Compound & Symmetry & Theory & Remark & Mean density of states in a window of roughly ±0.2 eV centred on E$_{F}$ [states/eV per atom] & Spin polarisation near the Fermi level [%] & Maximum local spin moment [μB] \\
\hline
rhombohedral AgCo$_{3}$Ti$_{2}$ & R$\bar{3}$m & revTPSS & doubtful & 1.234 & -30.14 & 1.335 \\